Calculated properties

Q: What does PBEsol + non-self-consistent spin-orbit coupling on rescaled r2SCAN geometries give for a free-standing 1.1 nm thick (100) film of AuAl2 (space group Fm-3m) (7 atomic layers, both faces Al-terminated, 300 K, current along [001]) (remark: not checked against measurements)?
A: The ballistic conductance per width (Fermi level shifted by -0.2 eV) is 9.57 G₀/nm, the ballistic conductance per width (Fermi level shifted by -0.1 eV) is 10.3 G₀/nm, the ballistic conductance per width (Fermi level shifted by +0.1 eV) is 10.2 G₀/nm and the ballistic conductance per width (Fermi level shifted by +0.2 eV) is 9.85 G₀/nm.

Task: estimate the PBEsol on rescaled r2SCAN geometries result for a substrate-free layer, 3.99 nm thick, parallel to the (110) plane of niobium metal (space group No. 229) (17-layer slab at 300 K, current in the [1-1-1] direction) (remark: not checked against measurements; a lower magnetic state may have been missed).
Answer: ballistic conductance per width (Fermi level shifted by -0.2 eV) 86.3 G₀/nm, ballistic conductance per width (Fermi level shifted by -0.1 eV) 83.6 G₀/nm, ballistic conductance per width (Fermi level shifted by +0.1 eV) 73.6 G₀/nm and ballistic conductance per width (Fermi level shifted by +0.2 eV) 68.6 G₀/nm

Task: estimate the PBEsol on rescaled r2SCAN geometries result for a substrate-free layer, 1.77 nm thick, parallel to the (111) plane of ruthenium monosilicide (space group No. 221) (21 atomic layers, Si-terminated on both sides, T = 300 K, transport along [10-1]) (remark: not checked against measurements).
Answer: ballistic conductance per width (Fermi level shifted by +0.1 eV) 9.04 G₀/nm

Q: What does RPBE on rescaled r2SCAN geometries give for a substrate-free layer, 1.09 nm thick, parallel to the (112) plane of niobium phosphide (space group No. 109) (10-atomic-layer slab with inequivalent surfaces, ordered Cl overlayer adsorbed on the Nb-terminated top at a coverage of 3.4 atoms nm⁻², current in the [11-1] direction at 300 K) (remark: not checked against measurements; functionals differ widely on its moments)?
A: The ballistic conductance per width (Fermi level shifted by -0.2 eV) is 1.91 G₀/nm, the ballistic conductance per width (Fermi level shifted by -0.1 eV) is 2.21 G₀/nm, the ballistic conductance per width (Fermi level shifted by +0.1 eV) is 2.31 G₀/nm and the ballistic conductance per width (Fermi level shifted by +0.2 eV) is 2.96 G₀/nm.

Task: estimate the PBEsol result for a substrate-free layer, 1.73 nm thick, parallel to the (100) plane of nickel (space group No. 225) (10-layer slab at 300 K, current in the [011] direction) (remark: not checked against measurements; a lower magnetic state may have been missed).
Answer: ballistic conductance per width (Fermi level shifted by -0.2 eV) 34.5 G₀/nm, ballistic conductance per width (Fermi level shifted by -0.1 eV) 34.9 G₀/nm, ballistic conductance per width (Fermi level shifted by +0.1 eV) 35.6 G₀/nm and ballistic conductance per width (Fermi level shifted by +0.2 eV) 30.6 G₀/nm

Q: What does RPBE on rescaled r2SCAN geometries give for a substrate-free layer, 1.91 nm thick, parallel to the (111) plane of tantalum mononitride (space group No. 225) (15 atomic layers, Ta-terminated on both sides, T = 300 K, transport along [10-1]) (remark: not checked against measurements)?
A: The ballistic conductance per width (Fermi level shifted by -0.2 eV) is 21.1 G₀/nm, the ballistic conductance per width (Fermi level shifted by -0.1 eV) is 21.9 G₀/nm, the ballistic conductance per width (Fermi level shifted by +0.1 eV) is 24.1 G₀/nm and the ballistic conductance per width (Fermi level shifted by +0.2 eV) is 24.1 G₀/nm.

Task: estimate the r2SCAN result for a substrate-free layer, 1.28 nm thick, parallel to the (100) plane of nickel monosilicide (space group No. 62) (20-atomic-layer slab, both surfaces Si-terminated, unrelaxed spacing of 0.87 Å to the subsurface Ni layer, ordered Cl adlayer (5.4 atoms/nm²) on the top surface, T = 300 K, transport along [001]) (remark: not checked against measurements).
Answer: ballistic conductance per width (Fermi level shifted by -0.2 eV) 5.57 G₀/nm, ballistic conductance per width (Fermi level shifted by -0.1 eV) 5.02 G₀/nm, ballistic conductance per width (Fermi level shifted by +0.1 eV) 5.39 G₀/nm and ballistic conductance per width (Fermi level shifted by +0.2 eV) 6.40 G₀/nm

Q: What does PBEsol on rescaled r2SCAN geometries give for a substrate-free layer, 1.09 nm thick, parallel to the (0001) plane of tantalum disilicide (space group No. 180) (5-layer slab at 300 K, current in the [10-10] direction) (remark: not checked against measurements)?
A: The ballistic conductance per width is 8.32 G₀/nm, the ballistic conductance per cross-sectional area is 0.591 ×10¹⁵ S/m², the ratio to the bulk's ballistic conductance per area is 1.65 and the ratio to the bulk's conductivity (at the same constant relaxation time) is 1.28.

Q: What does r2SCAN give for a substrate-free layer, 1.17 nm thick, parallel to the (10-10) plane of Al3Pt2 (space group No. 164) (10 atomic layers, Al-terminated on both sides, T = 300 K, transport along [1-210]) (remark: not checked against measurements)?
A: The ballistic conductance per width (Fermi level shifted by -0.2 eV) is 5.74 G₀/nm, the ballistic conductance per width (Fermi level shifted by -0.1 eV) is 5.59 G₀/nm, the ballistic conductance per width (Fermi level shifted by +0.1 eV) is 4.90 G₀/nm and the ballistic conductance per width (Fermi level shifted by +0.2 eV) is 5.00 G₀/nm.

Task: estimate the r2SCAN result for a substrate-free layer, 2.33 nm thick, parallel to the (110) plane of AlOs (space group No. 221) (11-layer slab at 300 K, current in the [1-10] direction) (remark: not checked against measurements).
Answer: ballistic conductance per width 28.4 G₀/nm, ballistic conductance per cross-sectional area 0.944 ×10¹⁵ S/m², ratio to the bulk's ballistic conductance per area 0.695 and ratio to the bulk's conductivity (at the same constant relaxation time) 0.529

Q: What does PBEsol on rescaled r2SCAN geometries give for a substrate-free layer, 1.14 nm thick, parallel to the (110) plane of copper (space group No. 225) (9 atomic layers thick, top surface covered by an ordered fluorine overlayer at 5.5 atoms nm⁻², T = 300 K, current ∥ [001]) (remark: not checked against measurements)?
A: The ballistic conductance per width (Fermi level shifted by -0.2 eV) is 10.3 G₀/nm, the ballistic conductance per width (Fermi level shifted by -0.1 eV) is 10.9 G₀/nm, the ballistic conductance per width (Fermi level shifted by +0.1 eV) is 11.4 G₀/nm and the ballistic conductance per width (Fermi level shifted by +0.2 eV) is 11.5 G₀/nm.

Q: What does PBEsol on rescaled r2SCAN geometries give for a substrate-free layer, 1.19 nm thick, parallel to the (111) plane of gold (space group No. 225) (5 atomic layers thick, top surface covered by an ordered hydrogen overlayer at 6.8 atoms nm⁻², T = 300 K, current ∥ [10-1]) (remark: not checked against measurements)?
A: The ballistic conductance per width is 10.1 G₀/nm, the ballistic conductance per cross-sectional area is 0.666 ×10¹⁵ S/m², the ratio to the bulk's ballistic conductance per area is 0.725, the ratio to the bulk's conductivity (at the same constant relaxation time) is 0.559 and the ratio to the clean film's ballistic conductance (along the same crystal direction) is 0.709.

Task: estimate the RPBE on rescaled r2SCAN geometries result for a substrate-free layer, 0.74 nm thick, parallel to the (111) plane of trimolybdenum silicide (space group No. 223) (11 atomic layers, Si-terminated on both sides, T = 300 K, transport along [10-1]) (remark: not checked against measurements).
Answer: ballistic conductance per width (Fermi level shifted by -0.2 eV) 3.67 G₀/nm, ballistic conductance per width (Fermi level shifted by -0.1 eV) 3.21 G₀/nm, ballistic conductance per width (Fermi level shifted by +0.1 eV) 1.93 G₀/nm and ballistic conductance per width (Fermi level shifted by +0.2 eV) 1.99 G₀/nm

Task: estimate the RPBE on rescaled r2SCAN geometries result for a free-standing 1.49 nm thick (11-20) film of Al3Ir (space group P63/mmc) (7 atomic layers, 300 K, current along [0001]) (remark: not checked against measurements).
Answer: ballistic conductance per width 4.05 G₀/nm, ballistic conductance per cross-sectional area 0.207 ×10¹⁵ S/m², ratio to the bulk's ballistic conductance per area 0.550 and ratio to the bulk's conductivity (at the same constant relaxation time) 0.482

Q: What does r2SCAN give for a substrate-free layer, 0.74 nm thick, parallel to the (010) plane of dinickel silicide (space group No. 62) (4-layer slab at 300 K, current in the [001] direction) (remark: not checked against measurements)?
A: The ballistic conductance per width is 6.68 G₀/nm, the ballistic conductance per cross-sectional area is 0.699 ×10¹⁵ S/m², the ratio to the bulk's ballistic conductance per area is 1.16 and the ratio to the bulk's conductivity (at the same constant relaxation time) is 0.738.

Q: What does PBEsol on rescaled r2SCAN geometries give for a substrate-free layer, 1.26 nm thick, parallel to the (100) plane of AlCu3 (space group No. 59) (6-layer slab (a shorter than b), T = 300 K, transport along [001]) (remark: not checked against measurements)?
A: The ballistic conductance per width (Fermi level shifted by -0.2 eV) is 12.7 G₀/nm, the ballistic conductance per width (Fermi level shifted by -0.1 eV) is 13.2 G₀/nm, the ballistic conductance per width (Fermi level shifted by +0.1 eV) is 14.7 G₀/nm and the ballistic conductance per width (Fermi level shifted by +0.2 eV) is 14.2 G₀/nm.

Task: estimate the r2SCAN result for a substrate-free layer, 1.35 nm thick, parallel to the (100) plane of hafnium mononitride (space group No. 225) (6-layer slab at 300 K, current in the [001] direction) (remark: not checked against measurements).
Answer: ballistic conductance per width (Fermi level shifted by -0.2 eV) 14.7 G₀/nm, ballistic conductance per width (Fermi level shifted by -0.1 eV) 14.6 G₀/nm, ballistic conductance per width (Fermi level shifted by +0.1 eV) 14.6 G₀/nm and ballistic conductance per width (Fermi level shifted by +0.2 eV) 14.6 G₀/nm

Q: What does r2SCAN give for a substrate-free layer, 1.28 nm thick, parallel to the (001) plane of rhodium silicide (space group No. 62) (atomic layers: 16, termination: Si on Rh (both faces), unrelaxed first interlayer spacing: 0.93 Å, temperature: 300 K, current direction: [010]) (remark: not checked against measurements)?
A: The ballistic conductance per width (Fermi level shifted by -0.2 eV) is 6.32 G₀/nm, the ballistic conductance per width (Fermi level shifted by -0.1 eV) is 7.07 G₀/nm, the ballistic conductance per width (Fermi level shifted by +0.1 eV) is 9.74 G₀/nm and the ballistic conductance per width (Fermi level shifted by +0.2 eV) is 11.4 G₀/nm.

Q: What does RPBE on rescaled r2SCAN geometries give for a free-standing 0.65 nm thick (11-20) film of MoP (space group P-6m2) (4 atomic layers, with 5.6 H atoms/nm² adsorbed in an ordered layer on the top face, 300 K, current along [1-100]) (remark: not checked against measurements; functionals differ widely on its moments)?
A: The ballistic conductance per width (Fermi level shifted by -0.2 eV) is 2.42 G₀/nm, the ballistic conductance per width (Fermi level shifted by -0.1 eV) is 2.93 G₀/nm, the ballistic conductance per width (Fermi level shifted by +0.1 eV) is 2.84 G₀/nm and the ballistic conductance per width (Fermi level shifted by +0.2 eV) is 3.34 G₀/nm.

Q: What does RPBE on rescaled r2SCAN geometries give for a substrate-free layer, 3.1 nm thick, parallel to the (110) plane of AlSc (space group No. 221) (13-layer slab at 300 K, current in the [001] direction) (remark: not checked against measurements)?
A: The ballistic conductance per width is 15.6 G₀/nm, the ballistic conductance per cross-sectional area is 0.387 ×10¹⁵ S/m², the ratio to the bulk's ballistic conductance per area is 1.02 and the ratio to the bulk's conductivity (at the same constant relaxation time) is 0.925.

Q: What does PBEsol on rescaled r2SCAN geometries give for a substrate-free layer, 1.94 nm thick, parallel to the (001) plane of zirconium trialuminide (space group No. 139) (D0₂₃ structure, 13 atomic layers, Al-terminated on both faces with the cut 2.14 Å above the next Al/Zr layer, 300 K, current along [110]) (remark: not checked against measurements)?
A: The ballistic conductance per width (Fermi level shifted by -0.2 eV) is 9.94 G₀/nm, the ballistic conductance per width (Fermi level shifted by -0.1 eV) is 11.7 G₀/nm, the ballistic conductance per width (Fermi level shifted by +0.1 eV) is 13.8 G₀/nm and the ballistic conductance per width (Fermi level shifted by +0.2 eV) is 13.6 G₀/nm.

Q: What does RPBE on rescaled r2SCAN geometries give for a free-standing 0.65 nm thick (110) film of Ru2Al3 (space group I4/mmm) (3 atomic layers, 300 K, current along [1-10]) (remark: not checked against measurements)?
A: The ballistic conductance per width (Fermi level shifted by -0.2 eV) is 5.23 G₀/nm, the ballistic conductance per width (Fermi level shifted by -0.1 eV) is 5.82 G₀/nm, the ballistic conductance per width (Fermi level shifted by +0.1 eV) is 4.92 G₀/nm and the ballistic conductance per width (Fermi level shifted by +0.2 eV) is 5.21 G₀/nm.

Q: What does PBEsol + non-self-consistent spin-orbit coupling on rescaled r2SCAN geometries give for a free-standing 1.13 nm thick (101) film of W2N (space group I41/amd) (18 atomic layers, both faces W-terminated and cut 0.94 Å above the next N/W layer, 300 K, current along [1-1-1]) (remark: not checked against measurements; functionals differ widely on its moments)?
A: The ballistic conductance per width is 5.56 G₀/nm, the ballistic conductance per cross-sectional area is 0.382 ×10¹⁵ S/m², the ratio to the bulk's ballistic conductance per area is 0.473 and the ratio to the bulk's conductivity (at the same constant relaxation time) is 0.216.

Task: estimate the RPBE on rescaled r2SCAN geometries result for a free-standing 5.08 nm thick (100) film of TiN (space group Fm-3m) (24 atomic layers, 300 K, current along [011]) (remark: not checked against measurements).
Answer: ballistic conductance per width 78.8 G₀/nm, ballistic conductance per cross-sectional area 1.19 ×10¹⁵ S/m², ratio to the bulk's ballistic conductance per area 0.968 and ratio to the bulk's conductivity (at the same constant relaxation time) 0.928